First-principles data

With HSE06 hybrid DFT, we obtain for Na2TiMoO6 (space group R3) a computed smallest direct gap of 3.262 eV.

With Stillinger-Weber (force field), we obtain for ordered Hg0.5Zn0.5S (space group P6_3mc) (+6.75% shear strain between [1-100] and [0001]) an energy difference ΔE with respect to the unstrained lattice of 7.175 meV per atom and a τ_shear of 1.545 GPa.

With DFT (PBEsol), we obtain for TiSiO4 (space group P-42_1m) (on the lattice of GeSiO4) a computed band gap of 1.58 eV.

Calculations on Sr2HfMnO6 (space group P4/mmm) (+4.5% uniaxial strain along [100], other dimensions held) with DFT (PBE) (remark: not the ground state; doubtful) yield a DOS within ~0.2 eV of EF of 0.211 states/eV per atom and a spin polarisation in the vicinity of the Fermi level of 73.67 %.

With DFT (PBEsol), we obtain for CuTaO3 (space group R-3c) a bulk elastic modulus of 238 GPa.

With PBE+U, we obtain for Ca2Cu2VO5 (space group Cmmm) a max. atomic spin moment ms of 1.580 μ_B.

Calculations on TaSbS5 (space group I4mm) with MACE-MPA-0 (machine-learned potential) yield a V/N of 35.5 Å3/atom.

Calculations on Mn3NiZn4 (space group Cmmm) with SevenNet-l3i5 (machine-learned potential) yield a lowest q = 0 optical phonon frequency ν_opt (minus sign if imaginary) of 77.86 cm-1.

Calculations on GaAl3N4 (space group P-4m2) (-2.4% biaxial strain in the (110) plane) with r2SCAN meta-GGA yield an energy difference ΔE with respect to the unstrained lattice of 12.41 meV per atom and an average in-plane stress (σxx + σyy)/2 (tensile > 0) of -7.854 GPa.

With r2SCAN meta-GGA, we obtain for YCo2Ge2 (space group I4/mmm) a computed band gap of 0.00 eV.

Calculations on NaMg14V (space group P-6m2) with MACE-MPA-0 (machine-learned potential) yield a V/N of 22.8 Å3/atom.

With HSE06@PBE, we obtain for ordered ZnS0.25Se0.25Te0.5 (space group P3m1) a computed smallest direct gap of 1.125 eV.

With PET-MAD-S 1.6 (machine-learned potential), we obtain for WReO6 (space group P4/mmm) a G_VRH of 125.9 GPa, a Young's modulus E in the Hill approximation of 321.4 GPa, a single-crystal elastic constant C11 of 622.2 GPa, a single-crystal elastic constant C12 of 57.72 GPa, a single-crystal elastic constant C13 of 50.37 GPa and a single-crystal elastic constant C33 of 596.0 GPa.

Calculations on α-WO3 (space group P4/nmm) (-4.5% biaxial strain in the (110) plane) with DFT-LDA yield a computed band gap of 0.56 eV. As measured, unstrained WO3 (P21/c) has a band gap of 2.6 eV (bulk).

Calculations on Ba2AlVO6 (space group Pmm2) with DFT (PBEsol) (remark: doubtful) yield an electron band mass of 0.98 m_e.

Calculations on Ru3Co3Ni (space group R3m) with MACE-MPA-0 (machine-learned potential) yield a V/N of 12.5 Å3/atom.